Nb2W2Al11Zn (Cm), far pair; WC; density of states within about 0.4 eV of the Fermi level 0.279 states/eV per atom
Ta2SiGe (Pmm2), Ga substituting for Si, 1 in 8; DFT (r2SCAN); density of states within about 0.4 eV of the Fermi level 0.350 states/eV per atom
AlBAsSb (R3m), V_As^{0} defect, 28-atom cell; DFT (r2SCAN); mean outward shift of the defect site's first shell of neighbours -0.664 Å; largest shift of a host atom 2.630 Å
ordered Ge0.5Si0.5O2(010) slab (Cmmm), 12.2 Å film; r²SCAN+D3(BJ); electron affinity 4.94 eV
ordered PtGe0.5Si0.5(100) slab (Pmn21), 7.3 Å film; DFT (LDA); density of states within about 0.2 eV of the Fermi level 0.401 states/eV per atom
Ti2Ga (P63/mmc); DFT (PBEsol); density of states within about 0.4 eV of the Fermi level 1.067 states/eV per atom
In3P2Sb (P3m1), S_Sb defect, under +2% of biaxial strain in the (0001) plane ({111} on the underlying cubic axes), 1 in 4; DFT (PBEsol) (remark: doubtful); substitution energy -0.65 eV
Ta2VC3 (I4/mmm); DFT (PBEsol); energy of formation -0.59 eV/atom